DFT-HSE06 run on Bi₂Sb₂Se₃Te₃ (C2/m), sheet, 2 layers thick finished: electron affinity = 4.58 eV
HSE06@PBE run on α-LiFeO2-type lithium indium oxide(100) slab, film thickness 4.3 Å finished: electron affinity = 3.39 eV
HSE06@PBE run on In3Se2S (Cm), sheet, 1 layer finished: electron affinity = 4.10 eV
PBE+D3 run on MgZnO₂(110) slab (P4/mmm), film thickness 8.6 Å finished: electron affinity = 3.42 eV
HSE06@PBE run on WMoS₂Se₂ (Cm), sheet, number of layers: 1 finished: electron affinity = 3.54 eV
DFT-PBE run on KAlF4, (100) film, about 7 Å thick (on the ordered crystal's own axes) finished: electron affinity = 2.70 eV
DFT-HSE06 run on GeSb₂Se₂Te₂ (R3m), sheet, number of layers: 1 (remark: doubtful) finished: electron affinity = 4.01 eV
DFT-PBE run on zinc-blende aluminum phosphide(110) slab (F4̄3m), film thickness 9.7 Å finished: electron affinity = 4.67 eV
DFT-PBE run on MgSn2O3 (P21/m), (010) surface, 6.0 Å film finished: electron affinity = 3.07 eV
MS2 run on tin dioxide(0001) slab (P3₂21), film thickness 10.4 Å finished: electron affinity = 5.47 eV [measured: SnO2 (P42/mnm): electron affinity 4.45 eV]
DFT-PBE run on MgHg₄S₅(112̄0) slab (R3m), film thickness 8.4 Å finished: electron affinity = 4.72 eV
DFT-PBEsol run on ZrNBr, sheet finished: electron affinity = 4.62 eV
DFT-PBE run on Mg₂CdZnO₄(010) slab (Amm2), film thickness 12.0 Å finished: electron affinity = 4.41 eV
DFT-PBEsol run on MgCoF₄(010) slab (Cmmm), film thickness 6.6 Å finished: electron affinity = 5.06 eV
HSE06@PBE run on orthorhombic tridymite (silica) (C222₁), (110) facet, film thickness 4.4 Å finished: electron affinity = 2.50 eV [measured: SiO2 (amorphous): electron affinity 0.9 eV (300 K, approximate)]
DFT-PBE run on chalcopyrite copper aluminum disulfide(110) slab, film thickness 9.4 Å finished: electron affinity = 4.05 eV